r²SCAN+rVV10 predicts that KLiTe (space group P4/nmm) has an E<sub>f</sub> of -1.3 eV/atom.